gaseous Ni(CO)2(PH3), name: dicarbonyl(phosphine)nickel by binary-encounter-Bethe (BEB) theory on Hartree-Fock orbitals with an ωB97M-V threshold (remark: not checked against measurements; its ionization threshold is unsure; Hartree-Fock's electronic state may differ from DFT's) → σ_ion (total, electron impact, 8 eV) 0.0386 Å², σ_ion (total, electron impact, 10 eV) 0.229 Å², σ_ion (total, electron impact, 12 eV) 0.541 Å², σ_ion (total, electron impact, 15 eV) 1.20 Å², σ_ion (total, electron impact, 20 eV) 3.24 Å², σ_ion (total, electron impact, 30 eV) 7.05 Å²
gaseous Mn(EtCp), name: (ethylcyclopentadienyl)manganese by binary-encounter-Bethe (BEB) theory on Hartree-Fock orbitals with an ωB97M-V threshold (remark: not checked against measurements; Hartree-Fock's electronic state may differ from DFT's) → σ_ion (total, electron impact, 8 eV) 0.400 Å², σ_ion (total, electron impact, 10 eV) 1.55 Å², σ_ion (total, electron impact, 12 eV) 2.74 Å², σ_ion (total, electron impact, 15 eV) 4.55 Å², σ_ion (total, electron impact, 20 eV) 8.41 Å², σ_ion (total, electron impact, 30 eV) 14.1 Å²